Computed values

| formula | symmetry | method | remark | highest Γ-point phonon frequency [cm-1] |
|---|---|---|---|---|
| tetragonal WPt$_{5}$Zn$_{4}$ intermetallic | P4/mmm, No. 123 | PET-OMat-S (machine-learned potential) | without LO-TO splitting | 205 |